Computed values

According to DFT-r2SCAN, a (10-10) slab of Pd2Ga2Al (~11 Å thick, indexed on the ordered crystal's axes, outermost Ga replaced by Tl) has a work function φ of 4.07 eV.
According to DFT (LDA), a (1 1 0)-oriented surface of Pt4NiAg [No. 123] (5.8 Å thick) has a work function φ of 5.48 eV.